CaBiSbTiO<sub>6</sub> in R3, rhombohedral | HSE06 | theoretical E<sub>gap</sub> 3.79 eV
WIr<sub>5</sub> in Cmmm, orthorhombic | HSE06 | cell volume per atom 14.2 A^3/atom
Sc6WO12 in R-3, +3.6% shear strain between [1-100] and [0001] | HSE06 | lowest zone-centre optic mode frequency (negative when imaginary) 127.5 cm-1
Na3EuBi2S6 in C2/m | PBEsol | K<sub>0</sub> 43 GPa
LiKSTe<sub>4</sub> in I-4, tetragonal | HISS | theoretical E<sub>gap</sub> 0.98 eV
δ′-NbN in P63/mmc, +0.75% uniaxial strain along [1-100] | r²SCAN (remark: without LO-TO splitting) | ω<sub>max</sub>(Γ) 661 cm-1
InSn in Pmmn, orthorhombic | optB86b-vdW (remark: doubtful) | mean Fermi velocity ⟨v<sub>F</sub>⟩ 9.739 10⁵ m/s
Ti<sub>3</sub>Pt<sub>2</sub>PdIn<sub>2</sub>Al in Amm2, orthorhombic | PBEsol | formation enthalpy -0.68 eV atom⁻¹